Formula	Space group	Case	Theory	Remark	Result
HfMn3Ga8	P3m1, No. 156	at 3 GPa	PBEsol	-	net magnetic moment μ 0.77 μB/atom
LaY2O4	Cmcm, No. 63	+1.5% equibiaxial strain in (001), other strain components zero	HSE06	doubtful: the average over energy may be far from the value at the Fermi level itself, and can even change the other way	DOS near E_F (about ±0.4 eV) 0.143 states/eV per atom
Ir6Al5Si	Cmmm, No. 65	-	PBEsol	-	density 13.66 g cm⁻³; average nearest-neighbor distance 2.556 Å; cell parameter a 4.266 Å; lattice parameter b 12.81 Å; length of lattice vector c 5.858 Å; ⟨d_NN⟩ (Ir site, 14-fold coordination) 2.760 Å
half-Heusler TiPtGe	F-43m	+1.5% uniaxial strain along [110], other dimensions held	r2SCAN	-	direction-averaged hole mass m_h (harmonic mean) 0.661 m_0; total energy per atom referenced to zero strain 3.264 meV per atom; uniaxial stress σ (positive in tension) 3.932 GPa
Sr2MgO2I2	C2/m	-	HSE06+BSE	-	RI at 589 nm (incl. excitons) 2.189
RbNa2TcO4	I-4, No. 82	-	HSE06	-	electron band mass 2.74 m_0
CuAg4Zn4	I4/mmm	-	MACE-MPA-0 (machine-learned potential)	-	enthalpy of formation -0.04 eV per atom
Cs2InSbI6	Fm-3m, No. 225	-	HLE17	-	calculated minimum direct band gap 0.458 eV
Ag2AuSb4	C2/m, No. 12	biaxial ε_∥ = -0.5%, (001) plane	HISS	-	DOS near E_F (about ±0.2 eV) 0.428 states/eV per atom
In3AuAl3Ge2	P-62m	-	MACE-MPA-0 (machine-learned potential)	-	G_VRH 10.74 GPa; aggregate Young's modulus Y (VRH) 30.33 GPa; C11 74.47 GPa; C12 56.36 GPa; C13 47.12 GPa; C33 68.81 GPa
C4H4Cl2	P-1, No. 2	at 3 GPa	HSE06+D3	-	cell parameter a 3.798 Å; lattice parameter b 5.192 Å; length of lattice vector c 11.55 Å; density 1.809 g cm⁻³; average nearest-neighbor distance 1.205 Å; minimum first-shell coordination distance d_min of H 1.078 Å
HfPSe	Immm	-	AM05	-	calculated band-gap energy 0.00 eV
Be2Zn2STe3	R3m, No. 160	-	PET-OMat-S (machine-learned potential)	-	G_VRH 31.49 GPa; aggregate Young's modulus Y (VRH) 78.85 GPa; C11 97.63 GPa; C12 30.14 GPa; C13 26.73 GPa; C33 114.9 GPa
CrRhNi2	F222, No. 22	biaxial ε_∥ = +1.2%, (001) plane	LAK	-	DOS near E_F (about ±0.4 eV) 0.974 states/eV per atom; electron spin polarization in an energy window around E_F -28.14 %; max. atomic spin moment m_s 3.082 μB
InSb3S2Te4	Pm, No. 6	biaxial ε_∥ = +2%, (001) plane	r2SCAN+D3(BJ)	-	total energy per atom referenced to zero strain 4.843 meV per atom; average in-plane stress (tensile positive) 1.272 GPa
WCr2PtC	P4/mmm	+0.5% biaxial strain in the (001) plane	PBEsol+SOC	-	DOS near E_F (about ±0.4 eV) 0.921 states/eV per atom; max. atomic spin moment m_s 1.307 μB; magnitude of the largest atomic orbital magnetic moment 0.009 μB